DFT results

With r2SCAN+rVV10, we obtain for the etch step (*O)2SiF2 + HF(g) + H2O(g) → (*O)SiF3 + *OH + H2O(g) (HF breaking the Si-O back bond, with H2O as the proton's relay; once the site has reacted with 1 HF) on hydroxylated (101) surface of α-cristobalite SiO<sub>2</sub> with 4.9 single silanol groups nm⁻² (1.63 nm² slab cell) a zero-point correction to the co-adsorption energy of both molecules before reaction of 0.18 eV and a zero-point correction to the reaction energy (from the separated reactants to the separated products) of 0.10 eV.